When trigonal lithium indium antimonide (LiInSb) (space group P-3m1, No. 164) is calculated with PET-OMat-S (machine-learned potential), the E_f is -0.32 eV atom⁻¹. When rhombohedral Be3ZnS2Se2 (space group R3m, No. 160) is calculated with SevenNet-l3i5 (machine-learned potential), the E_f is -0.85 eV atom⁻¹. We ran DFT (r2SCAN) on cubic intermetallic TiMo3 (space group Fm-3m, No. 225) and found that its E_f is -0.11 eV atom⁻¹. When tetragonal intermetallic Ca2Ag (space group I4/mcm, No. 140) is calculated with DFT-PBEsol, the E_f is -0.23 eV atom⁻¹. We ran DFT (LDA) on orthorhombic intermetallic Rb2CuBi (space group Cmcm, No. 63) (remark: doubtful: it includes the strain energy of another functional's geometry) and found that its E_f is -0.19 eV atom⁻¹. When cubic intermetallic LaCuSn (space group F-43m, No. 216) is calculated with OFR2, the E_f is -0.65 eV atom⁻¹. When orthorhombic hafnium tungsten nitride (Hf3WN4) (space group Cmmm, No. 65) is calculated with DFT (LDA), the E_f is -1.75 eV atom⁻¹. When monoclinic strontium calcium molybdenum oxide (Sr2CaMoO6) (space group C2/m, No. 12) is calculated with DFT-PBEsol, the E_f is -2.77 eV atom⁻¹. When tetragonal titanium tantalum vanadium germanide (Ti2TaVGe2) (space group P-4m2, No. 115) is calculated with DFT-PBEsol, the E_f is -0.57 eV atom⁻¹. We ran r2SCAN+SOC on tetragonal intermetallic Sc3MgAg2 (space group P4/mmm, No. 123) and found that its E_f is -0.21 eV atom⁻¹. We ran DFT (r2SCAN) on orthorhombic barium cadmium fluoride (Ba2CdF6) (space group Immm, No. 71) and found that its E_f is -3.57 eV atom⁻¹. We ran MS0 on monoclinic Al2InB2As5 (space group Cm, No. 8) and found that its E_f is -0.18 eV atom⁻¹.